Calculated properties

formula & method & metal–substrate distance [Å] \\
\hline
Au(111) on Zr-ended CaZrO3(010) (orthorhombic perovskite structure) & r2SCAN+rVV10 & 2.36 \\
BaF2(110)/Au(111) interface & r2SCAN+rVV10 & 2.98 \\
TiN(001) on ThO2(110) (fluorite structure) & r2SCAN+rVV10 & 2.37 \\
Ni(111) on Pt2Si(112) (ThH2 structure) & r2SCAN+rVV10 & 2.02 \\
VC(110)/Cr(110) interface & r2SCAN+rVV10 & 1.47 \\
Sr-ended SrZrO3(010)/TiN(001) interface & r2SCAN+rVV10 & 2.31 \\
Ca-ended CaSnO3(010)/Tl(0001) interface & r2SCAN+rVV10 & 2.79 \\
polar orthorhombic hafnia-structured ZrO2(110)/Pt3Sn(111) interface & r2SCAN+rVV10 & 2.22 \\
rutile-structured TiO2(101)/Pt(111) interface & r2SCAN+rVV10 & 1.97 \\
Sb(0001) on SiC(10−10) (4H structure) & r2SCAN+rVV10 & 1.59 \\
NbSi2(0001)/CuPd(110) interface & r2SCAN+rVV10 & 2.06 \\
WO3(001)/Nb(110) interface & r2SCAN+rVV10 & 0.97 \\
HfC(110)/Hf(0001) interface & r2SCAN+rVV10 & 1.88 \\
Li2SiO3(100)/Ca(111) interface & r2SCAN+rVV10 & 2.13 \\
MgO(001)/CuPd(110) interface & r2SCAN+rVV10 & 2.47 \\
Pt2Si(101)/NiAl(110) interface & r2SCAN+rVV10 & 2.02 \\
Ti-ended Ti3AlC2(0001)/Pt(001) interface & r2SCAN+rVV10 & 2.09 \\
Mo(110) on Pb-ended PbTiO3(100) (tetragonal perovskite structure) & r2SCAN+rVV10 & 2.22 \\
CeO2(111)/Rh(111) interface & r2SCAN+rVV10 & 2.05 \\
corundum-structured Ga2O3(0001)/Co(0001) interface & r2SCAN+rVV10 & 2.08 \\
quartz-structured SiO2(0001)/Pd(001) interface & r2SCAN+rVV10 & 2.88 \\
baddeleyite-structured ZrO2(111)/TiAl(101) interface & r2SCAN+rVV10 & 1.28 \\
Rh(111) on AlF3(11−20) (rhombohedral trifluoride structure) & r2SCAN+rVV10 & 2.47 \\
PbO(001)/Nb(110) interface & r2SCAN+rVV10 & 2.80 \\